Simulation summary

Q: What does PBEsol+U give for VLa₂CdO₆ (R3̄, rhombohedral)?
A: The maximum local spin moment is 0.950 μ_B.

Q: What does GGA-PBEsol give for EuAgTeF (P4/nmm) (on the lattice of EuAgSeF)?
A: The maximum local spin moment is 6.703 μ_B.

Task: estimate the HSE result for RhZnF₆ (R3̄, rhombohedral).
Answer: maximum local spin moment 0.686 μ_B

Task: estimate the HSE result for AlVO₃ (R3̄, rhombohedral).
Answer: maximum local spin moment 1.647 μ_B

Task: estimate the GGA-PBEsol result for SnMn₂CdO₆ (R3, rhombohedral).
Answer: maximum local spin moment 3.816 μ_B

Q: What does r²SCAN give for FeVF₆ (R3̄, rhombohedral)?
A: The maximum local spin moment is 4.099 μ_B.

Task: estimate the PBEsol+SOC result for TaCrSrBaO₆ (F4̄3m, cubic) (remark: not the ground state).
Answer: maximum local spin moment 2.667 μ_B and magnitude of the largest atomic orbital magnetic moment 0.047 μ_B

Task: estimate the PBEsol+U+SOC result for TlGdS₂ (R3̄m, rhombohedral).
Answer: maximum local spin moment 6.829 μ_B and magnitude of the largest atomic orbital magnetic moment 0.007 μ_B

Q: What does r2SCAN+SOC give for Li2GaVO4 (I-4)?
A: The maximum local spin moment is 1.817 μ_B and the magnitude of the largest atomic orbital magnetic moment is 0.031 μ_B.

Q: What does sX-LDA give for VTl₂F₆ (Fm3̄m, cubic) (uniaxially strained by +1.6% along [111])?
A: The maximum local spin moment is 1.036 μ_B.

Task: estimate the LDA+U result for LiFeF6 (R-3) (+5.4% shear strain between [0001] and [11-20]) (remark: doubtful: it relaxed to a cell whose proportions differ from the given one's by over 8%).
Answer: maximum local spin moment 2.640 μ_B, strain energy E_s 3.191 meV/atom and tangential stress 1.917 GPa

Task: estimate the HSE12s result for AgO2F6 (P-1) (at 1 GPa).
Answer: maximum local spin moment 0.327 μ_B